Simulation summary

formula; symmetry; theory; remark; result
PtInS4; P-3m1; r²SCAN+rVV10; -; formation energy -0.5 eV/atom
YSbSe; P4/nmm; r2SCAN; -; bulk modulus 74 GPa
Al3V2O8; P2_1; HSE06; the magnetic order is undecided; net magnetic moment 0.2 μB/atom
CaNb4Pd2; I4/mmm; r2SCAN; -; net magnetic moment 0.0 μB/atom
Sr6Sn2NF(221) slab; Fm-3m; r²SCAN+rVV10; -; surface energy 0.9 J/m2
CuMgMnPtSe4; P-3m1; r²SCAN+rVV10; the magnetic order is undecided; net magnetic moment 0.0 μB/atom
Cd5InSb2As3(100) slab; Cc; r²SCAN+rVV10; -; surface energy 0.6 J/m2
ZnMo2O6; P1; HSE06; -; calculated band gap 1.7 eV